Simulation summary

Task: estimate the PBE0-D3(BJ) result for gaseous Si(allyl)F3.
Answer: closest Si-C separation between the central atom and its ligands 1.841 Å, r_max(Si–C), central atom to ligand 3.729 Å, interatomic distance between the central silicon atom and the fluorine atom of the ligand 1.579 Å, partial charge on the central Si from IAO population analysis 1.94 e and QTAIM atomic charge q(Si) at the central atom 3.21 e

Task: estimate the ωB97X-D3(BJ) result for gaseous SiMe2(tBu)⁻ (singlet, anion of: (tert-butyl)dimethylsilicon).
Answer: center-to-ligand d_min(Si–C) 1.950 Å, largest Si–C separation between centre and ligand 1.987 Å, smallest ∠(C–Si–C) 97 degrees and largest angle subtended at Si by two C atoms 101 degrees